Computed values

According to rev-vdW-DF2, the reaction TiCp2* → Ti(cyclo[CCHCHCHCH])(Cp)* + H* on Si-terminated C49-TiSi2(021) (axes a < c < b) (remark: this method missed its lab check; the surface itself rearranges) has an activation energy from the adsorbed reactant of 0.25 eV.
At the RPBE//rev-vdW-DF2 level, the reaction CH3OH* → CH3O* + H* on Ir(111) precovered with 1.9 acac per nm² (1.61 nm² cell, acac: acetylacetonate) (remark: the barrier may be too high, as the path starts above the reactants' lowest state; the reactant is unbound in this method, so this means little) shows an activation energy from the adsorbed reactant of 0.61 eV.
According to optB88-vdW//rev-vdW-DF2, the reaction Mo((CH3)3CN)2(N(CH3)2)2* → Mo(CH3C(CH2)(CH3)N)((CH3)3CN)(N(CH3)2)2* + H* on Mo/Si-terminated tetragonal MoSi2(110) (remark: the same calculation in rev-vdW-DF2 missed its lab check) has an activation energy from the adsorbed reactant of 0.93 eV and an apparent activation energy relative to the gas-phase reactant of -2.35 eV.
According to optB88-vdW//rev-vdW-DF2, the dissociation of adsorbed SiH<sub>4</sub> into adsorbed SiH<sub>3</sub> and H on I-precovered Mo(110) (6.2 I atoms per nm²) (cell cross-section 1.12 nm^2) (remark: the same calculation in rev-vdW-DF2 missed its lab check on clean surfaces' barriers; the layer rearranges into a higher form than its reference, and a lower one may exist; it may split as it lands; the saddle is mainly another motion than the bond's breaking) has an activation energy from the adsorbed reactant of 0.06 eV.
At the RPBE//rev-vdW-DF2 level, decomposition of adsorbed Al(CH<sub>3</sub>)<sub>2</sub>ClF to adsorbed Al(CH<sub>3</sub>)ClF and adsorbed CH<sub>3</sub> on Al/Ru-terminated RuAl(110) (remark: an adsorbate has partly split; the barrier may be too low, as DFT didn't follow the whole path) shows an activation energy from the adsorbed reactant of 0.14 eV.
At the optB88-vdW//rev-vdW-DF2 level, the elementary step Pt(CH<sub>3</sub>)* + * → Pt(CH<sub>2</sub>)* + H* on Pt(111) (remark: the same calculation in rev-vdW-DF2 missed its lab check; the barrier may be too low, as DFT didn't follow the whole path) shows an activation energy from the adsorbed reactant of 0.85 eV.
According to RPBE//rev-vdW-DF2, the reaction Zr(CH3O)(MeCp)2* → Zr(CH3O)(MeCp)* + (MeCp)* on Si-terminated ZrSi2(021) (axes c < a < b) (remark: a much lower path may exist) has an activation energy from the adsorbed reactant of 1.30 eV.
At the r2SCAN+rVV10//rev-vdW-DF2 level, the reaction Ru(hfac)2(CO)2* → Ru(hfac)(CO)2* + hfac* on Ru(0001) precovered with 15.7 Zn per nm² (1.59 nm² cell, hfac: hexafluoroacetylacetonate) (remark: the same calculation in rev-vdW-DF2 missed its lab check on clean surfaces' barriers; DFT didn't follow the whole path) shows an activation energy from the adsorbed reactant of 1.01 eV and an apparent activation energy relative to the gas-phase reactant of 0.37 eV.